tetragonal SrTiO3 (space group I4/mcm), Pd on Ti's site, charge -1, spin 1/2, about C1 symmetry, nucleus: O with 1 Ti at 1.89 Å, 1 Pd at 2.00 Å and 4 Sr at 2.63 to 2.89 Å, 2.0 Å from the atom with the most spin by r2SCAN on HSE06 geometries (remark: some of the distortion may be the host's own; in a test radical the isotropic part was over 25% off the all-electron value) -> isotropic ¹⁷O hyperfine coupling a -17.4 MHz, axial ¹⁷O hyperfine coupling b (A∥ = a + 2b) -2.53 MHz
the aqueous cleavage of the Si-N bond of SiF2-NH in the ring SiF2NH(SiH2NH)3 (a cluster model of silicon nitride) by acid hydrolysis with H3O⁺, 3 further explicit waters, etchant at 1 mol/L, associative path by LC-ωPBE-D3(BJ)/SMD//B3LYP-D4 (remark: this method missed its lab check; in ωB97M-V/SMD it lies below a neighboring minimum, so is no barrier from that side) -> Gibbs energy of the second transition state relative to the separated reactants (H transfer, 25 °C) 14.2 kJ/mol